Computed values

At the DFT-r2SCAN level, the zirconium tantalum antimonide ZrTaSb (space group I4/mmm) shows a 5p orbital population per Sb atom (occupied states) of 3.6 and a barycentre of the filled part of the Sb 5p band referenced to the Fermi energy of -4.22 eV.

At the r²SCAN shifted to the HSE06 gap level, Ag2Cu3F8 (space group C2/m) shows a refractive index in the long-wavelength limit of 1.62, a high-frequency dielectric constant of 2.64, a refractive index at 589 nm of 1.65, a Δn (long-wavelength limit) of 0.092, a double refraction for 589 nm light of 0.110 and an Abbe's number of 28.

At the r²SCAN+rVV10 level, Y5GeSe5 (space group C2/m) shows a modulus of elasticity in shear of 44.2 GPa, a Young modulus of 109 GPa, a Poisson's coefficient ν of 0.23, a D_calc of 5.29 g/cc, a bulk modulus of elasticity of 66.8 GPa and a universal anisotropy index A^U of 0.80.

At the DFT-r2SCAN level, NbCrNi6 (space group Pmm2) shows an average QTAIM charge of Nb of 1.27 e, an average QTAIM charge of Cr of 0.87 e and an average QTAIM charge of Ni of -0.36 e.

At the r²SCAN+rVV10 level, Bi2Y4PTe (space group P2/m) shows a ħω_p of 3.40 eV, a Fermi velocity vF (rms) of 6.87 ×10⁵ m/s, a ρλ of 29.5 ×10⁻¹⁶ Ω m², a minimum plasma frequency of 3.28 eV, an ωp,max of 3.47 eV and a resistivity × MFP along the best axis of 28.5 ×10⁻¹⁶ Ω m².

According to DFT-r2SCAN, intermetallic HfZr4 (space group Imma) has a modulus of elasticity in shear of 45.6 GPa, a Young modulus of 119 GPa, a Poisson's coefficient ν of 0.30, a D_calc of 7.84 g/cc, a bulk modulus of elasticity of 98.1 GPa and a universal anisotropy index A^U of 0.92.

At the r²SCAN+rVV10 level, the silver scandium tin telluride AgScSn2Te4 (space group P2/m) shows a second-order elastic constant C44 of 38.1 GPa, a second-order elastic constant C55 of 34.3 GPa, a second-order elastic constant C66 of 23.0 GPa, a second-order elastic constant C15 of -11.2 GPa, a second-order elastic constant C25 of 12.8 GPa and a second-order elastic constant C35 of -2.1 GPa.

At the r²SCAN+rVV10 level, C10H18OS4 (space group P21) shows an energy above the convex hull of 105 meV atom⁻¹, an energy of cohesion of 4.22 eV/atom and a D_calc of 1.45 g/cc.